Computed values

Y2Pt6Al in C2/m by DFT (r2SCAN) => C46 -1.1 GPa
Zr4Rh7Sn6 in #229 by DFT (r2SCAN) => C11 257 GPa, C12 115 GPa, C44 87.2 GPa
WMo4Al in C2/m by DFT (r2SCAN) => C11 393 GPa, C12 165 GPa, C13 168 GPa, C22 435 GPa, C23 153 GPa, C33 389 GPa
Y8PtGa2 in #12 by DFT (r2SCAN) => C46 5.5 GPa